Simulation summary

When wurtzite InAs in P63mc (-0.5% biaxial strain in the (11-20) plane) is calculated with PET-OMat-S (machine-learned potential), the strain energy Es is 0.388 meV per atom and the average in-plane normal stress (+ tensile, − compressive) is -0.443 GPa.
When In₃AlSb₄ in No. 8 ((010)-plane biaxial strain: +3%) is calculated with r2SCAN (remark: doubtful), the strain energy Es is 17.03 meV per atom.
When MgTiO3 in C2/m (+2% biaxial strain in the (001) plane) is calculated with rigid-ion Morse (force field), the strain energy Es is 5.491 meV per atom and the average in-plane normal stress (+ tensile, − compressive) is 4.048 GPa.
We ran revPBE on Ag₃Cu₃Sn₂ in No. 6 (ε_biax = +3% in the (001) plane, all other strains zero) (remark: doubtful) and found that its strain energy Es is 16.60 meV per atom.
We ran PBEsol on Pb₂ZrSnO₆ in No. 38 ((100)-plane biaxial strain: -2%) and found that its strain energy Es is 10.70 meV per atom and its average in-plane normal stress (+ tensile, − compressive) is -6.050 GPa.
We ran MACE-MPA-0 (machine-learned potential) on MgZnAl₄O₈ in No. 216 (ε_[001] = -3%, uniaxial) and found that its strain energy Es is 4.578 meV per atom and its stress along the uniaxial loading direction (positive for tension) is -4.825 GPa.
We ran LDA on tetragonal PbTiO₃ in No. 99 (ε_[110] = +0.8%, uniaxial) and found that its strain energy Es is 0.578 meV per atom and its stress along the uniaxial loading direction (positive for tension) is 1.846 GPa.
When TlSe-type InGaSe₂ in No. 140 ((110)-plane biaxial strain: +0.75%) is calculated with LDA, the strain energy Es is 0.658 meV per atom and the average in-plane normal stress (+ tensile, − compressive) is 0.579 GPa.
We ran r2SCAN on GeSi₅N₈ in No. 6 ((001)-plane biaxial strain: -2%) (remark: doubtful) and found that its strain energy Es is 12.96 meV per atom.
When Mg₁₇La₂ in No. 194 ((11-20)-plane biaxial strain: -3%) is calculated with PET-MAD-S 1.6 (machine-learned potential), the strain energy Es is 13.54 meV per atom and the average in-plane normal stress (+ tensile, − compressive) is -3.050 GPa.
When CaHgOS in No. 186 (ε_biax = +1.6% in the (0001) plane, all other strains zero) is calculated with r2SCAN, the strain energy Es is 4.881 meV per atom and the average in-plane normal stress (+ tensile, − compressive) is 2.382 GPa.
When Ge2STe in Cm (-0.75% biaxial strain in the (100) plane) is calculated with PW91, the strain energy Es is 0.836 meV per atom and the average in-plane normal stress (+ tensile, − compressive) is -0.663 GPa.